Calculated properties

r2SCAN+rVV10 run on NH2 adsorbate on a clean MgO(100) substrate, undissociated, 0.71 molecules/nm² finished: shortest bond from adsorbate N to surface Mg = 2.16 Å, largest change in N-H bond length on adsorption = -0.005 Å